Simulation summary

## trigonal ZnThN2 (P3m1, trigonal)
a calculation of effective masses (r2SCAN on HSE06's structure, without spin-orbit coupling) results
conduction-band density of states effective mass: 0.38 mₑ
density of states effective mass of holes m_dh: 2.98 mₑ
⟨m_h*⟩: 0.75 mₑ
minimum interband spacing to the next-higher band over near-edge electron states: 2.04 eV
minimum directional electron effective mass: 0.33 mₑ
m*_e along the heaviest axis: 0.55 mₑ

## triclinic Hf4Ti11WO32 (P1, triclinic), non-spin-polarized
HSE06 results
calculated VBM–CBM gap: 1.57 eV

## monoclinic Li8Zr7N12 (C2/m, monoclinic)
HSE06 results
calculated VBM–CBM gap: 2.05 eV

## monoclinic IrSiAsP (P21/c, monoclinic)
r²SCAN results
formation enthalpy: -0.53 eV/atom

## monoclinic NiVO4 (C2/c, monoclinic)
r2SCAN+U results
D_calc: 4.30 g/cm³
decomposition energy ΔE_d (compound minus competing phases): 122 meV per atom

## triclinic Li12Mo5PoO24 (P1, triclinic)
HSE06 results
formation enthalpy: -2.02 eV/atom

## CoTeSe (P213), (100) surface, slab: large
r²SCAN results
ΔE_Cl* (r2SCAN): -0.50 eV
E_ads of OH (r2SCAN): 0.42 eV
difference in adsorption energy (Cl minus OH) at the r2SCAN level: -0.92 eV

## Bi3Ru3O11 (Pn-3), (110) surface
r²SCAN results
surface formation energy: 1.05 J/m²

## Na4CaPd15 (P4/mmm)
r²SCAN results
D_calc: 9.02 g/cm³
decomposition energy ΔE_d (compound minus competing phases): 116 meV per atom
atomisation energy per atom: 3.51 eV/atom
electronic density of states at the Fermi level N(E_F): 0.92 per eV per atom

## tetragonal HfZn2Al (P4/mmm, tetragonal), (101) surface plane
r²SCAN results
surface formation energy: 1.98 J/m²

## LiCu6O8 (Pc)
r²SCAN results
rigidity modulus: 24 GPa
modulus of elasticity: 64 GPa

## V2MnSi6 (C222), (130) surface
r²SCAN results
surface formation energy: 1.94 J/m²

## triclinic BiAs2PO6 (P-1, triclinic)
r2SCAN+rVV10 results
net spin moment: 0.00 μ_B/atom

## trigonal BaMgO2 (P3121, trigonal), face: (1 0 0)
a search for surface states (r2SCAN) results
remark: may differ on a face or cut of like energy
calculated total in-gap energy width of surface states: 1.58 eV
calculated intrusion of filled surface bands into the bulk gap: 0.59 eV
calculated extent of unoccupied surface states into the band gap: 0.99 eV

## α-Bi2O3 (P21/c)
r²SCAN results
formation enthalpy: -1.28 eV/atom
measured: formation enthalpy -577 kJ/mol (298 K)

## monoclinic HfGe2O6 (C2/c, monoclinic)
HSE06 results
calculated minimum vertical gap between the valence and conduction bands: 6.00 eV
D_calc: 5.48 g/cm³
decomposition energy ΔE_d (compound minus competing phases): 25 meV per atom